DFT results

According to r²SCAN+rVV10//rev-vdW-DF2, CH3C(N)NCH(CH2)CH2 adsorbed on CoAl(110) exposing both Al and Co atoms (remark: the same calculation in rev-vdW-DF2 missed its lab check; the slab's lower magnetic state isn't used) has a ΔE_form with CH4, NH3 and H2 gases as the energy reference of 4.46 eV. According to r²SCAN+rVV10//rev-vdW-DF2, Al(N(CH3)2)I adsorbed on Al-terminated θ-CuAl2(001) (remark: the same calculation in rev-vdW-DF2 missed its lab check) has a formation energy (reference states: Al(s), CH4(g), NH3(g), HI(g), H2(g)) of -1.05 eV. At the DD-PBE0 level, (O2)_i in amorphous In–Ga–Zn–O (In:Ga:Zn = 5:1:6) (relative to O2 in the gas phase, Fermi level at the CBM, averaged over positions next to voids) (remark: a learned potential made the glass; not checked against measurements, and a related check on crystals missed; without dispersion) shows a formation energy of the defect in the 0 charge state of 1.24 eV, a formation energy of the defect in the -1 charge state of 0.24 eV and a formation energy of the defect in the -2 charge state of -0.36 eV. According to r²SCAN+rVV10//rev-vdW-DF2, N(CH3)2 on Si-terminated tetragonal MoSi2(112) with 14.5 preadsorbed Si atoms/nm² (surface cell area 1.65 nm²) (remark: the same calculation in rev-vdW-DF2 missed its lab check on clean surfaces; the surface itself rearranges; the search may have missed a lower arrangement of the layer) has a ΔE_form with CH4, NH3 and H2 gases as the energy reference of 0.70 eV. At the rev-vdW-DF2 level, CHCCHC adsorbed on Ir(111) (remark: this method missed its lab check) shows a formation energy w.r.t. CH4(g) + H2(g) of 4.25 eV. At the DFT-HSE06 level, substitutional N on the O site in amorphous In-Zn-O (In:Zn = 1:2) (on a threefold O site with Zn neighbors at 1.86, 1.90 and 1.90 Å in the pristine host, Fermi energy at the conduction band edge, with respect to ½N2 and ½O2) (remark: a learned potential made the glass; not checked against measurements, and a related check on crystals missed; one site in one model) shows a formation energy of the defect in the +1 charge state of 5.00 eV and a formation energy of the defect in the -1 charge state of 4.18 eV. According to DD-PBE0, one Cl atom replacing one O atom in a-Ga2O3 (site average, EF at the conduction-band edge, referenced to ½Cl2 and ½O2) (remark: a learned potential made the glass; not checked against measurements) has a formation energy of the defect in the +1 charge state of 4.15 eV and a formation energy of the defect in the -1 charge state of 3.00 eV. At the DFT-r2SCAN level, N on O's site in amorphous In-Ga oxide (In:Ga = 1:5) (at an O site originally bonded to Ga at 1.84 Å, Ga at 1.84 Å, Ga at 1.92 Å, Fermi level at the conduction band minimum, against ½N2 and ½O2) (remark: a learned potential made the glass; not checked against measurements, and a related check on crystals missed; one site in one model; includes a lasting rearrangement of the glass) shows a formation energy of the defect in the +1 charge state of 5.03 eV.